First-principles data

When the vacancy-C pair (V_O–C_O) in sapphire (alumina) (charge -1, spin 1/2, about C1 symmetry, nucleus: Al with 4 O at 1.82 to 2.04 Å and 1 C at 1.88 Å, 3.63 Å from the atom with the most spin) is calculated with PBEsol on HSE06 geometries (remark: the isotropic part lacks core polarization), the isotropic ²⁷Al hyperfine coupling a is -8.97 MHz and the axial ²⁷Al hyperfine coupling b (A∥ = a + 2b) is 3.61 MHz.
When a N vacancy in wurtzite aluminum nitride (P63mc, #186) (charge +2, spin 1/2, about C3v symmetry, nucleus: Al with 3 N at 1.82 Å, 3.66 Å from the atom with the most spin) is calculated with PBEsol on HSE06 geometries (remark: the isotropic part lacks core polarization), the isotropic ²⁷Al hyperfine coupling a is -2.31 MHz and the axial ²⁷Al hyperfine coupling b (A∥ = a + 2b) is 2.74 MHz.